First-principles data

Formula  Symmetry  System  Theory  Highest spin magnetic moment among all atomic sites [μ_B]
Cs2RhF6  P-3m1, trigonal  -  PBEsol  0.531
(110) MnBiO4 surface  I4_1/amd, tetragonal  7.7 Å thick  r²SCAN+rVV10  2.247